r²SCAN run on Zr2Ti2Co2In5 (P2/m) finished: average Bader charge of Zr = 1.34 e, average Bader charge of Ti = 1.18 e, average Bader charge of Co = -1.30 e, average Bader charge of In = -0.49 e
r²SCAN run on La4YIn (P21/m) finished: average Bader charge of La = 0.28 e, average Bader charge of Y = 0.67 e, average Bader charge of In = -1.80 e
r²SCAN+rVV10 run on PaO2Cl (Cmcm) finished: average Bader charge of Pa = 2.99 e, average Bader charge of O = -1.17 e, average Bader charge of Cl = -0.65 e
r²SCAN run on La₂Ni₃RhP₄ (P-4m2) finished: average Bader charge of La = 1.58 e, average Bader charge of Ni = 0.00 e, average Bader charge of Rh = -0.37 e, average Bader charge of P = -0.69 e
r²SCAN run on Y5Rh3 (P4/ncc) finished: average Bader charge of Y = 1.46 e, average Bader charge of Rh = -2.43 e
r²SCAN run on ScRuIrSi (F-43m) finished: average Bader charge of Sc = 1.52 e, average Bader charge of Ru = -0.64 e, average Bader charge of Ir = -1.37 e, average Bader charge of Si = 0.48 e
r²SCAN run on KNdPdO₃ (C2/m) finished: average Bader charge of K = 0.82 e, average Bader charge of Nd = 2.16 e, average Bader charge of Pd = 0.75 e, average Bader charge of O = -1.24 e
r²SCAN+rVV10 run on RbAuNpTe3 (Cmcm) finished: average Bader charge of Rb = 0.79 e, average Bader charge of Au = -0.40 e, average Bader charge of Np = 1.70 e, average Bader charge of Te = -0.70 e